r²SCAN gives orthorhombic V4Mo2ZnSn (No. 47) (remark: the magnetic order is undecided) a magnetic moment per atom of 0.00 μB/atom.